Calculated properties

gaseous AuMe3(PMe3), name: trimethyl(trimethylphosphine)gold; ωB97M-V//ωB97X-D3(BJ); cation energy change on optimisation from the neutral molecule's geometry: -0.51 eV
RuAl in Pm-3m, cubic, freestanding 0.45-nm-thick (100)-oriented thin film, 3 atomic layers, both faces Al-terminated; PBEsol + non-self-consistent spin-orbit coupling on rescaled r2SCAN geometries (remark: run without spin, though it may be magnetic); N(EF): 1.08 states/(eV atom)
second transition state in the aqueous oxidation of the Si-Si bond of Si(SiH3)(OH)2-SiH3 (a cluster model of silicon) by H2O2 with HCl, 3 further explicit waters, etchant at 1 mol/L, its parts already together, multistep oxidation; at this point: Si-O forms, Si-Si breaks, O-O breaks and H transfer; B3LYP-D4/C-PCM; Si–Si_LG distance (LG: leaving group): 2.471 Å; magnitude of the imaginary vibrational frequency: 449 cm⁻¹
Cl substitution for W at the (114)[1-10] symmetric tilt GB in C11b-type WSi2, substituting for W 0.5 Å from the boundary plane, one solute atom per 0.82 nm²; r2SCAN (remark: not checked against measurements); segregation energy from substitutional solution in the WSi2 bulk (negative when the solute is bound): -1.52 eV
interstitial H in amorphous InGaZnO4 (cooling rate of 3 × 10¹² K/s), mean over 3 sites with 1 In + 1 Zn around the site; HSE06 (remark: a learned potential made the glass; probably too shallow; leaves out levels buried in the valence band); filled Kohn-Sham defect level of H relative to the conduction band minimum (CBM) in the -1 charge state: -1.97 eV
CHCHCH adsorbed on Si-terminated CoSi2(111) precovered with 16.1 Si per nm², 1.12 nm² cell; optB88-vdW//rev-vdW-DF2 (remark: the same calculation in rev-vdW-DF2 missed its lab check on clean surfaces); energy of formation from CH4(g) and H2(g): 3.66 eV; ΔE_ads relative to the clean surface (positive = weaker adsorption): 0.43 eV
a shorted capacitor of polar (Pca21) Hf0.5Zr0.5O2 (111) between Ru(0001) electrodes, 6 cation planes thick, ordered alloy, hcp Ru strained to fit the film, abrupt single-domain model, polarization counted from cubic fluorite, with Y in place of all the outermost cations and 1/2 O removed for each outermost cation at its top interface, polarized toward the top interface; PBEsol on r2SCAN+rVV10 geometries (remark: not checked against measurements); top-contact Schottky barrier for electrons minus that of the stoichiometric contact: 0.03 eV
V_O near the a-HfO2/a-InGa3Zn2O8 interface, 4.0 Å into the amorphous InGa3Zn2O8 from interface 2, at a site bonded to 1 Ga + 3 In; r2SCAN (remark: one site in one model; one charge is only metastable; the glass itself may hold the carrier; includes a wider rearrangement of the stack; not converged with the cell's size; a lower structure may be missing; the same calculation in HSE06 missed its lab check); Et − Ev (+2/0), a-InGa3Zn2O8: 1.92 eV
PH3 adsorbed on hydroxylated bixbyite In2O3(111), with 3.4 bridging OH per nm², coverage 0.56 per nm², intact; rev-vdW-DF2//r2SCAN+rVV10 (remark: not checked against measurements); Ead (negative values indicate attraction to the surface): -0.53 eV
HfN in Fm-3m, cubic, diffusion of interstitial Al; RPBE on r2SCAN geometries (remark: not checked against measurements); migration barrier in all three dimensions: 2.25 eV; transition-state solution energy of Al, highest saddle, vs. elemental bulk Al: 10.84 eV; relative energy of the true interstitial configuration, referenced to the most stable configuration with the atom on a host site: 0.65 eV; interstitial migration energy Em along a path that never takes a substitutional site: 1.60 eV
bare Cu(111), reaction AlHMe2 → AlMe2* + H* (AlHMe2 = hydridodimethylaluminium), 0.88 nm² cell; rev-vdW-DF2//r2SCAN+rVV10 (remark: not checked against measurements); reaction energy before product desorption, relative to the separated reactants: -1.48 eV
bare C54-TiSi2(001), surface Ti atom (bonded to 8 Si, and to C of the adsorbate; level with the adsorbate-free surface's top heavy atom) beside reacted SiMe3Cl (split into C3H9Si (on Si and Ti) and Cl (on Ti)), coverage 0.64 per nm²; r2SCAN ΔSCF on r2SCAN+rVV10 geometries (remark: its lab check passed, but had no case like this; the thin slab distorts; the surface is metastable, as it has a lower form; its calibration, in a metal, may not carry over; other products may be lower); Ti 2p3/2 XPS peak position on a Fermi-referenced binding-energy scale calibrated with one measured line: 453.94 eV
Ge, substitutional N (NGe), charge -1; HSE06 (remark: from a small supercell, whose images affect the defect strongly; the force constants are rough); isotropic on-site force constant of N: 6.7 eV/Å²
O_i defect in a TaN(001)/a-HfO2/TaN(001) capacitor stack with an added O areal density of 4.8 nm⁻², 2.2 Å from the electrode's outer plane at interface 1, 8.0×10¹³ per cm²; HSE06 (remark: one site in one model); defect-induced gain in Bader electrons of the electrode: -1.10; net atomic charge of O from Bader analysis: -1.28 e
reaction Ni(CO)4* → Ni(CO)3* + CO* on Al/Ni-terminated NiAl(110) precovered with 3.2 CH3 per nm², 0.94 nm² cell; harmonic transition-state theory on rev-vdW-DF2 (remark: this method missed its lab check on clean surfaces' barriers; may be too fast, as any rise to the separated fragments isn't counted); log10 of the reactive sticking probability at 300 °C, assuming no blocking by the layer: 0.0
polar orthorhombic (Pca21) Hf0.5Zr0.5O2 with Gd on 6.25% of the cation sites, Ce on 3.12% of the cation sites and compensating vacancies on 1.56% of the O sites, stress-free, one quasi-random Zr15Hf14Gd2CeO63 cell; r2SCAN+rVV10 (remark: not checked against measurements); lattice constant a: 5.274 Å; unit-cell parameter b: 5.074 Å; c lattice parameter: 5.109 Å
gas-phase dissociation HfH3(SH)⁻ → HfH2(SH)⁻ (rearranged) + H; ωB97M-V//ωB97X-D3(BJ) (remark: not checked against measurements); ΔE_diss(0 K): 0.74 eV
first transition state in the aqueous cleavage of the Ge-O bond of Ge(OH)3-OSiH3 (a cluster model of SiGe's oxide) by HF2⁻, 3 further explicit waters, etchant at 1 mol/L, associative path; at this point: Ge-F forms; ωB97M-V/SMD//B3LYP-D4; Ge–O(leaving group) Wiberg bond index: 0.66; intrinsic atomic orbital partial charge on the central germanium atom: 1.75 e; q_IAO(leaving O): -0.97 e; Ge-F Wiberg bond order (forming bond): 0.14
hexagonal wurtzite AlN(0001) slab between the O-terminated (100) surfaces of two RuO2 electrodes shorted together, 8 cation planes thick, rutile RuO2 strained to fit the film, single domain, at the interface that the polarization points toward; r2SCAN+rVV10 (remark: not checked against measurements; an electrode reconstructed; an interface reacted); interfacial Al–Ru contact density (Al in the film, Ru in the electrode): 6.0 per nm²; closest Al(film)···Ru(electrode) contact: 2.69 Å; average length of interfacial contacts between Al atoms of the film and Ru atoms of the electrode: 2.98 Å
the reaction cyclo[CH2CH2CH2CHCHCH]* → chd* + H* on Si-terminated Mo3Si(110), chd: 1,3-cyclohexadiene; optB88-vdW//rev-vdW-DF2 (remark: not checked against measurements); ΔE of reaction with adsorbates at infinite separation: 0.52 eV
Si on the Sc site at the coincidence interface between Al3Sc(111) and O-terminated α-quartz SiO2(0001), one solute atom per 0.87 nm², matched at 3:4 surface cells, rotated by 30°, SiO2 strained by 1.7% and 1.7%; r2SCAN (remark: not checked against measurements; an idealized interface, with no sites tried inside the SiO2; the partner has distorted; a lower structure may exist; the solute relaxes over 1 Å off that site); E_seg at the most stable segregation site, relative to a substitutional site in bulk Al3Sc (negative if bound): -2.01 eV
polar o-ZrO2 with 6.25% of the cations replaced by Sc and 1.56% of the O sites left vacant as compensation, (111) film at +1% biaxial strain, one quasi-random Zr30Sc2O63 cell, uniform polarization reversal with oxygen crossing the cation planes, through Pbcm; PBEsol (remark: not checked against measurements); polarization switching barrier: 141.9 meV per formula unit; reaction energy of polarization switching, E_final − E_initial, without dopant rearrangement: -1.1 meV per formula unit; spontaneous polarization Ps (half the switched charge along c): 67.6 μC/cm2
WC in P-6m2, hexagonal, WC-type structure, in tension along [10-10], other stresses relaxed; RPBE (remark: the same calculation in r2SCAN missed its lab check); theoretical tensile strength, taken at the first true-stress peak: 70.7 GPa
hydroxylated monoclinic HfO2(-111) surface with terminal and bridging OH densities of 2.3 and 2.3 nm⁻², respectively, reaction O-H* + TaCl5 → O-TaCl4* + HCl (first ligand exchange), 1.31 nm² cell; HSE06-D3(BJ)//r2SCAN+rVV10 (remark: not checked against measurements); reaction energy at the most stable site found, from separated reactants to separated products: -2.44 eV
atomic F adsorbed on Ni-terminated δ-Ni2Si(100) (axes b < a < c); RPBE//rev-vdW-DF2 (remark: the same calculation in rev-vdW-DF2 missed its lab check on binding energies); harmonic Gibbs free energy of adsorption at 10 Pa and 200 °C: -3.26 eV; harmonic Gibbs free energy of adsorption at 10 Pa and 300 °C: -3.06 eV; harmonic Gibbs free energy of adsorption at 10 Pa and 400 °C: -2.86 eV
(Al,Sc):ZrO2, tetragonal P42/nmc, 3.12% Al plus 3.12% Sc cation-site substitution with compensating vacancies on 1.56% of O sites, stress-free, one quasi-random Zr30AlScO63 cell; LDA (remark: not checked against measurements); shortest lattice parameter of the pseudocubic cell: 5.026 Å; intermediate edge length of the pseudocubic cell: 5.026 Å; pseudocubic long-axis length: 5.078 Å
gaseous BH2Et; PBE0-D3(BJ); r(B-H) between the central atom and the ligand: 1.199 Å; r(B-C) between the central atom and the ligand: 1.548 Å; q_IAO of the central B: 0.07 e; q_Bader(B), central atom: 1.93 e
a single Ru adatom on Ir(111), unreacted with the surface; RPBE (remark: the same calculation in r2SCAN+rVV10 missed its lab check); adsorption energy relative to the isolated gas-phase atom (positive = exothermic): 4.30 eV
gas-phase reaction WF4Cl2 → WF4Cl + Cl; a collision-limit estimate on PBE0-D3(BJ) (remark: not checked against measurements); log10 k∞ (s⁻¹), upper bound, 200 °C: -13.8; log10 k∞ (s⁻¹), upper bound, 300 °C: -8.3; log10 k∞ (s⁻¹), upper bound, 400 °C: -4.4
gaseous Br2, name: bromine; B2GP-PLYP-D3(BJ)//ωB97X-D3(BJ); vertical ionization energy: 10.34 eV; adiabatic IE: 10.31 eV
conversion of the ring species cyclo[CH2CH2CH2CH2CH2]* to cyclo[CH2CH2CH2CH2CH]* with release of H* onto Al/Sc-terminated Al3Sc(111); RPBE//rev-vdW-DF2; transition-state energy relative to the gas-phase reactant: 1.63 eV
phenol adsorbed on bare Co(0001), coverage 1.19 per nm², intact; r2SCAN+rVV10; net atoms-in-molecules (Bader) charge on the adsorbate: -0.49 e; Δφ upon adsorption: -1.27 eV; modulus of the adsorbate's Hirshfeld-projected spin magnetic moment: 0.26 μ_B